Calculated properties

Q: What does r2SCAN+rVV10 give for CF2 on the fully Si–Cl terminated Si(111) surface (coverage 0.87 per nm², intact) (remark: at best metastable, as a reacted form is lower in r2SCAN+rVV10)?
A: The slab deformation energy is 0.00 eV, the molecular deformation energy on adsorption is 0.00 eV, the adsorbate-surface interaction energy relative to the deformed fragments is -0.14 eV, the dispersion component of the adsorption energy from the nonlocal correlation functional is -0.09 eV, the adsorption-induced change in zero-point energy is 0.02 eV and the highest harmonic wavenumber of the adsorbate is 1207 1/cm.

Q: What does r2SCAN+rVV10 give for GaMe3 adsorbed on α-cristobalite SiO2(101) with 4.9 F per nm² (coverage 0.61 per nm², intact)?
A: The slab deformation energy is 0.01 eV, the molecular deformation energy on adsorption is 0.01 eV, the adsorbate-surface interaction energy relative to the deformed fragments is -0.48 eV and the dispersion component of the adsorption energy from the nonlocal correlation functional is -0.26 eV.